Computed values

Q: What does DFT (r2SCAN) give for Ba3O (space group Cmme, No. 67)?
A: The ΔHf is -1.4 eV atom⁻¹.

Q: What does r2SCAN+U give for Al7W8MoO32 (space group Cm, No. 8)?
A: The net magnetization is 0.0 μB/atom.

Q: What does DFT (r2SCAN) give for Mg8CrPd40Sb7 (space group I4/mmm)?
A: The G-modulus is 47 GPa and the modulus of elasticity is 126 GPa.

Task: estimate the optB86b-vdW result for SbSiTe3 (space group R-3, No. 148).
Answer: volume per atom 32 Å^3/atom

Q: What does DFT (r2SCAN) give for Fe5Ga3Ge2 (space group Cmcm, No. 63)?
A: The incompressibility is 123 GPa.

Q: What does DFT (r2SCAN) give for Cu5Nb24S40 (space group Cm, No. 8) (remark: the magnetic order is undecided)?
A: The net magnetization is 0.0 μB/atom.

Task: estimate the DFT (r2SCAN) result for Fe4Al3 (space group I4/mmm, No. 139).
Answer: rms Fermi velocity 3.64 10⁵ m/s, plasma frequency along the a axis 3.41 eV, ωp (E ∥ b) 3.41 eV and plasma frequency for light polarized along c 2.21 eV

Task: estimate the DFT (r2SCAN) result for MoNCl3 (space group P-1, No. 2).
Answer: ΔHf -0.9 eV atom⁻¹

Q: What does r2SCAN+rVV10, against HSE06's band edges give for B incorporated on the C sublattice in T2-MgAl2C2 (space group P-3m1, No. 164)?
A: The ionization energy of the deepest defect level, measured from the nearer band edge is 0.66 eV, the donor depth below Ec is 2.23 eV and the acceptor transition level of the dopant relative to the valence-band maximum is 0.66 eV.

Task: estimate the RPBE result for a Fe4Pt5(301) slab (space group I4/mmm, No. 139).
Answer: Ead of H using RPBE -0.37 eV, Ead of S using RPBE -1.54 eV and hydrogen adsorption energy minus sulfur adsorption energy calculated with the RPBE functional 1.17 eV

Q: What does a learned potential (on structures that it relaxed and DFT didn't) give for SrMg4Ga2 (space group Cmmm, No. 65) (ion: N, by: interstitial, directions: 1)?
A: The MLFF-predicted migration energy Em of N_i along the easiest route is 0.86 eV.

Q: What does DFT (r2SCAN) give for Nb4W2Mo3 (space group P-3m1, No. 164)?
A: The ΔHf is -0.1 eV atom⁻¹.